First-principles data

rhombohedral LaAlO3 in R-3c, F on O's site next to interstitial H, in its lowest form at each charge
functional: hybrid DFT (HSE06)
remark: rough, as the host's stress is far from linear; the pair may not be bound; not checked against measurements
minimum eigenvalue of the elastic dipole tensor P(q = +2), electron chemical potential at the VBM (positive for a defect that expands the host): 2.6 eV
middle principal elastic dipole moment at charge +2, Fermi level at VBM (sign convention: positive expands the crystal): 4.5 eV
largest principal value of the elastic dipole tensor in charge state +2 with the Fermi level at the VBM (positive for lattice expansion): 12.9 eV

beta-Ga2O3 in C2/m, Mn on Ga's site, in its lowest form at each charge
functional: hybrid DFT (HSE06)
remark: the supercell may bias an open shell's anisotropy; not checked against measurements
minimum eigenvalue of the elastic dipole tensor P(q = +1), electron chemical potential at the VBM (positive for a defect that expands the host): -3.9 eV
middle principal elastic dipole moment at charge +1, Fermi level at VBM (sign convention: positive expands the crystal): -3.5 eV
largest principal value of the elastic dipole tensor in charge state +1 with the Fermi level at the VBM (positive for lattice expansion): -2.7 eV

zinc-blende CdTe in F-43m, interstitial H, in its lowest form at each charge
functional: DD-r2SCAN
remark: not checked against measurements
minimum eigenvalue of the elastic dipole tensor P(q = -1), electron chemical potential at the VBM (positive for a defect that expands the host): -1.6 eV
middle principal elastic dipole moment at charge -1, Fermi level at VBM (sign convention: positive expands the crystal): 0.1 eV
largest principal value of the elastic dipole tensor in charge state -1 with the Fermi level at the VBM (positive for lattice expansion): 1.2 eV

ordered Hf0.5Zr0.5O2 in #7, silver atom occupying a hafnium lattice site, alloy with ordered site occupancies, energetically preferred defect structure taken separately for each charge
functional: hybrid DFT (HSE06)
remark: the supercell may bias an open shell's anisotropy; not checked against measurements
minimum eigenvalue of the elastic dipole tensor P(q = -2), electron chemical potential at the VBM (positive for a defect that expands the host): 3.7 eV
middle principal elastic dipole moment at charge -2, Fermi level at VBM (sign convention: positive expands the crystal): 8.7 eV
largest principal value of the elastic dipole tensor in charge state -2 with the Fermi level at the VBM (positive for lattice expansion): 14.1 eV

diamond cubic Si in Fd-3m, In on Si's site next to interstitial Si, in its lowest form at each charge
functional: hybrid DFT (HSE06)
algebraically smallest eigenvalue of Pij, the elastic dipole tensor, in the 0 charge state (positive if the crystal expands): 9.5 eV
median of the three elastic dipole tensor eigenvalues for the defect with charge 0 (positive when the crystal tends to expand): 9.7 eV
highest principal component of the elastic dipole tensor, P_max (charge state 0, positive for expansion of the host): 17.6 eV

InGaZnO4 in #10, oxygen self-interstitial paired with the oxygen self-interstitial, ordered cation arrangement, most stable geometry at each charge q
functional: DD-r2SCAN
remark: not checked against measurements
minimum eigenvalue of the elastic dipole tensor P(q = -2), electron chemical potential at the VBM (positive for a defect that expands the host): 10.7 eV
middle principal elastic dipole moment at charge -2, Fermi level at VBM (sign convention: positive expands the crystal): 23.1 eV
largest principal value of the elastic dipole tensor in charge state -2 with the Fermi level at the VBM (positive for lattice expansion): 24.3 eV

hcp Co in P63/mmc, Ti on Co's site next to a vacancy of Co, in the lowest form on its migration path
functional: DFT (PBEsol)
remark: a rival form or path lies close; the same calculation in RPBE missed its lab check
P_min, lowest principal value of the elastic dipole tensor Pij (P > 0 for expansion): -3.0 eV
P2, elastic dipole tensor eigenvalue with P1 ≤ P2 ≤ P3 (positive for expansion): -2.2 eV
P1 (elastic dipole principal values ordered P1 ≥ P2 ≥ P3, positive for dilatation of the crystal): 2.2 eV

cubic Sc2O3, oxygen vacancy, ground-state structure at each charge state q
functional: DFT (r2SCAN)
remark: not checked against measurements
algebraically smallest eigenvalue of Pij, the elastic dipole tensor, in the 0 charge state (positive if the crystal expands): -0.3 eV
median of the three elastic dipole tensor eigenvalues for the defect with charge 0 (positive when the crystal tends to expand): 0.0 eV
highest principal component of the elastic dipole tensor, P_max (charge state 0, positive for expansion of the host): 1.1 eV

BN in #216, copper interstitial, most stable configuration on the diffusion path
functional: DFT (PBEsol)
remark: not checked against measurements
minimum eigenvalue of the elastic dipole tensor P(q = +1), electron chemical potential at the VBM (positive for a defect that expands the host): 22.1 eV
middle principal elastic dipole moment at charge +1, Fermi level at VBM (sign convention: positive expands the crystal): 47.9 eV
largest principal value of the elastic dipole tensor in charge state +1 with the Fermi level at the VBM (positive for lattice expansion): 47.9 eV

monoclinic HfO2, palladium interstitial, most stable configuration on the diffusion path
functional: DFT (r2SCAN)
remark: not checked against measurements
minimum eigenvalue of the elastic dipole tensor P(q = +2), electron chemical potential at the VBM (positive for a defect that expands the host): 7.1 eV
middle principal elastic dipole moment at charge +2, Fermi level at VBM (sign convention: positive expands the crystal): 16.4 eV
largest principal value of the elastic dipole tensor in charge state +2 with the Fermi level at the VBM (positive for lattice expansion): 16.8 eV

wurtzite AlN in P63mc, interstitial Hf, in the lowest form on its migration path
functional: hybrid DFT (HSE06)
remark: a rival form or path lies close; not checked against measurements
minimum eigenvalue of the elastic dipole tensor P(q = +2), electron chemical potential at the VBM (positive for a defect that expands the host): 22.4 eV
middle principal elastic dipole moment at charge +2, Fermi level at VBM (sign convention: positive expands the crystal): 22.7 eV
largest principal value of the elastic dipole tensor in charge state +2 with the Fermi level at the VBM (positive for lattice expansion): 43.0 eV

zinc-blende Si0.5Ge0.5, carbon interstitial, alloy with ordered site occupancies, energetically preferred defect structure taken separately for each charge
functional: DD-r2SCAN
remark: not checked against measurements
minimum eigenvalue of the elastic dipole tensor P(q = -1), electron chemical potential at the VBM (positive for a defect that expands the host): -5.7 eV
middle principal elastic dipole moment at charge -1, Fermi level at VBM (sign convention: positive expands the crystal): 4.1 eV
largest principal value of the elastic dipole tensor in charge state -1 with the Fermi level at the VBM (positive for lattice expansion): 15.9 eV

monoclinic ZrO2 in P21/c, F on O's site next to N on O's site, in its lowest form at each charge
functional: DD-r2SCAN
remark: not checked against measurements
algebraically smallest eigenvalue of Pij, the elastic dipole tensor, in the 0 charge state (positive if the crystal expands): 0.2 eV
median of the three elastic dipole tensor eigenvalues for the defect with charge 0 (positive when the crystal tends to expand): 2.1 eV
highest principal component of the elastic dipole tensor, P_max (charge state 0, positive for expansion of the host): 5.4 eV

InP, germanium atom occupying a phosphorus lattice site, ground-state structure at each charge state q
functional: DD-r2SCAN
algebraically smallest eigenvalue of Pij, the elastic dipole tensor, in the 0 charge state (positive if the crystal expands): -0.4 eV
median of the three elastic dipole tensor eigenvalues for the defect with charge 0 (positive when the crystal tends to expand): 5.0 eV
highest principal component of the elastic dipole tensor, P_max (charge state 0, positive for expansion of the host): 5.0 eV

diamond-cubic Ge in Fd-3m, Y on Ge's site, in its lowest form at each charge
functional: hybrid DFT (HSE06)
minimum eigenvalue of the elastic dipole tensor P(q = +1), electron chemical potential at the VBM (positive for a defect that expands the host): -6.1 eV
middle principal elastic dipole moment at charge +1, Fermi level at VBM (sign convention: positive expands the crystal): 12.5 eV
largest principal value of the elastic dipole tensor in charge state +1 with the Fermi level at the VBM (positive for lattice expansion): 12.5 eV

alpha-quartz SiO2 in #154, potassium interstitial, most stable configuration on the diffusion path
functional: DFT (PBEsol)
remark: depends on the cell's size; not checked against measurements
minimum eigenvalue of the elastic dipole tensor P(q = +1), electron chemical potential at the VBM (positive for a defect that expands the host): 3.2 eV
middle principal elastic dipole moment at charge +1, Fermi level at VBM (sign convention: positive expands the crystal): 5.3 eV
largest principal value of the elastic dipole tensor in charge state +1 with the Fermi level at the VBM (positive for lattice expansion): 10.2 eV